First-principles data

1. H2O adsorbed on Ru(0001) precovered with 7.9 O per nm², 1.02 nm² cell: rev-vdW-DF2 shortest adsorbate-to-substrate O–Ru bond distance 2.24 angstrom, O–H bond distance in the adsorbate 0.98 angstrom
2. phenol adsorbed on bare RuAl(110), molecularly adsorbed at 1.00 per nm²: r2SCAN+rVV10 shortest O(adsorbate)-Ru(surface) bond length 2.45 angstrom, shortest C(adsorbate)-Al(surface) bond length 2.33 angstrom, shortest C(adsorbate)-Ru(surface) bond length 2.18 angstrom, largest Δr(C–C) upon adsorption 0.082 angstrom, largest change in d(C–H) from the free to the adsorbed molecule 0.013 angstrom, largest change in d(O–H) from the free to the adsorbed molecule 0.011 angstrom
3. O2 on the bare RuO2(110) surface, molecularly adsorbed at 0.85 per nm²: vdW-DF2 shortest O(adsorbate)-Ru(surface) bond length 2.08 angstrom